First-principles data

trigonal Ti<sub>8</sub>Zn<sub>2</sub>C<sub>3</sub>N<sub>3</sub> (No. 164)
functional: DFT (r2SCAN)
real part ε<sub>1</sub> of the complex permittivity for 633 nm light: 0.73
imaginary relative permittivity (2nk) at 633 nm: 18